{"formula": "hexagonal La2O3", "sg": "P-3m1", "case": "Zr on La's site next to a vacancy of O, charge +2, spin 1/2, on the O site with 4 La at a mean 2.39 Å, about C3v symmetry, nucleus: La with 7 O at 2.35 to 2.79 Å, 3.72 Å from the atom with the most spin", "xc": "r²SCAN on HSE06 geometries", "remark": "hardly checked against measurements for such a metal; the orbital term is left out, and may be large; the isotropic part lacks core polarization", "¹³⁹La isotropic hyperfine coupling constant [MHz]": 32.7, "b(¹³⁹La) (A∥ = a_iso + 2b) [MHz]": 3.55}